Computed values

Formula  Symmetry  System  Theory  Remark  Result
vanadyl molybdate  No. 85  -  PBEsol+DMFT  -  maximum long-time d-shell magnetic moment in the paramagnetic phase 0.946 μ_B; instantaneous d-shell moment (maximum over sites) 1.613 μ_B
intermetallic MnFe₅Ni₆  No. 123  -  r2SCAN meta-GGA  -  unit-cell edge length a 2.549 Å; c-axis lattice parameter 20.95 Å
intermetallic Nb₂Co₈NiAl  No. 156  Au substitutional on Co (Au_Co) (site 4 of 4), 1-in-24 replacement  r2SCAN meta-GGA  doubtful  substitutional energy 0.75 eV
intermetallic MgNbRuAl  No. 216  (110) slab, slab thickness = 8.8 Å  TASK  -  work function φ 3.82 eV